Computed values

crystal	space group	system	theory	remark	result	observed
AuNiO2	R-3m	-	hybrid DFT (HSE06)	-	density of states within about 0.4 eV of the Fermi level 0.222 states/eV per atom; spin polarisation near the Fermi level 65.91 %; largest spin moment on one atom 1.225 μB	-
Ni5GeGa	P4/mmm	-	TM	-	volume 12 Å³ per atom	-
AlInAg2Cu2Zr2	#115	-	DFT (PBEsol)	-	formation energy -0.2 eV per atom	-
V3WC4	#25	-	WC	-	computed band gap 0.0 eV	-
AlScPAs	#160	under biaxial strain of +0.5% in the (11-20) plane	DFT (r2SCAN)	-	volume 25 Å³ per atom	-
Cu4SiGeSe6	#8	-	mBEEF	doubtful: it includes the strain energy of another functional's geometry	formation energy -0.3 eV per atom	-
CsRbK2Au2Sb2	Pm	-1% biaxial strain in the (001) plane	DFT (r2SCAN)	-	computed band gap 1.3 eV	-
InCaGeH	#156	-	DFT (PBEsol)	-	computed smallest direct gap 1.077 eV	-
GaSc3O	#47	-	MACE-MPA-0 (machine-learned potential)	without LO-TO splitting	highest zone-center phonon frequency 466 cm⁻¹	-
Ga3InP3Sb	#6	+4.5% [010]/[100] shear strain	BEEF-vdW	-	lowest optical phonon at the zone centre (negative if imaginary) 47.03 cm⁻¹	-
CdCsAs	#129	-	PET-MAD-S 1.6 (machine-learned potential)	-	shear modulus (Hill average) 13.30 GPa; Young's modulus (Hill average) 32.63 GPa; elastic constant C11 46.73 GPa; elastic constant C12 7.24 GPa; elastic constant C13 12.68 GPa; elastic constant C33 25.36 GPa	-
Sn2GeSi5	#156	(0001) plane strained biaxially by +1.6%, remaining dimensions unchanged	PET-OMat-S (machine-learned potential)	-	energy relative to the unstrained cell 5.933 meV/atom; mean in-plane stress, positive in tension 2.341 GPa	-
Zr2Hf2O	#164	-	hybrid DFT (HSE06)	without LO-TO splitting	highest zone-center phonon frequency 429 cm⁻¹	-
Al2AgPtTi2	#187	-	DFT (PBEsol)	-	volume 15 Å³ per atom	-
hcp Ca	P63/mmc	-	PET-OMAD-S (machine-learned potential)	-	elastic constant C44 7.43 GPa; highest zone-centre vibration of the computed cell 155.2 cm⁻¹; Poisson's ratio (Hill average) 0.306; longitudinal speed of sound in a polycrystal 4.170 km/s; transverse speed of sound in a polycrystal 2.204 km/s; elastic Debye temperature 213.3 K	Ca (Fm-3m): Poisson's ratio = 0.31 (348 K); Ca (fcc (A1), Fm-3m): transverse speed of sound = 2210 m/s (348 K); Ca (fcc, Fm-3m): Debye temperature = 230 K; Ca (α (Cu type, fcc), Fm-3m): longitudinal speed of sound = 4180 m/s
BaAg2SiS4	I-42m	-	DFT (PBEsol)	-	elastic constant C33 55.52 GPa; elastic constant C44 19.53 GPa; highest zone-centre vibration of the computed cell 506.6 cm⁻¹; Poisson's ratio (Hill average) 0.371	-